Simulation summary

Q: What does r²SCAN give for monoclinic Lu2O3 [C2/m, no. 12]?
A: The r2SCAN Boltzmann-transport lattice thermal conductivity κl along the best-conducting direction at 300 K is 6.14 W m⁻¹ K⁻¹ and the κL(isotopically pure)/κL(natural) − 1 (r2SCAN, 300 K) is 0.02 %.